crystal, space group, functional, volume per atom [Å³ per atom]
HfNi₃O₅, #63, r²SCAN+U, 10
Zr₂GeO₂, #2, r²SCAN, 16